First-principles data

1. Cl diffusion along the (11-22)[1-100] symmetric tilt grain boundary in hcp Ru: DFT (r2SCAN) (remark: this method missed its lab check) Q along [1-100] (formation + migration) 3.66 eV, Q along [11-2-3] (formation + migration) 2.97 eV, change in diffusion activation energy from bulk to boundary (direction of lowest activation energy) -1.04 eV, activation energy of the triple product sδD_gb minus that of bulk diffusion (easiest direction) -1.94 eV
2. boron diffusion along the CSL heterointerface of Cu(111) and Ru(0001), 13:12 lattice match, 16.1° rotation, strains of -2.7% and -2.7% in Ru: RPBE (remark: the same calculation in r2SCAN missed its lab check; an idealized interface) Q along [-101] (formation + migration) 0.78 eV, Q along [1-21] (formation + migration) 0.78 eV, change in diffusion activation energy from bulk to boundary (direction of lowest activation energy) -0.10 eV, activation energy of the triple product sδD_gb minus that of bulk diffusion (easiest direction) -1.84 eV